First-principles data

| Compound | Space group | Case | Theory | Remark | Loss of lattice thermal conductivity (LTC) at 300 K [%] | Δ(1/κ) at 300 K [m K/kW] |
|---|---|---|---|---|---|---|
| m-zirconium oxide | - | In atom occupying a Zr lattice site, charge state -1, free-carrier scattering neglected, defect concentration 1 × 10²⁰ cm⁻³, directionally averaged | HSE06 (partly with r2SCAN force constants) + T-matrix and Boltzmann transport | the same calculation in r2SCAN missed its lab check on dopants that give free carriers; the defect's scattering is probably a little low; the host's anharmonic force constants fit less well than usual | 6.6 | 6.3 |
| carbon | Fd-3m | Li substitutional, net charge +1, 2 unpaired e⁻, Li relaxes away from the ideal site, 1E20 defects/cc, no scattering by free electrons or holes | HSE06 (partly with r2SCAN force constants) + T-matrix and Boltzmann transport | the same calculation in r2SCAN missed its lab check on dopants that give free carriers; leaves out scattering by the defect's spin or reorientation; from a small supercell, whose images affect the defect strongly; rough, as a distortion around the defect is nearly unstable | 73 | 1.0 |